Calculated properties

W2MoN3 in P1, neutral vacant molybdenum site, 36-atom supercell, referenced to the pure elements / r2SCAN+SOC (remark: doubtful: it includes the strain energy of another functional's geometry) / E_f -2.3 eV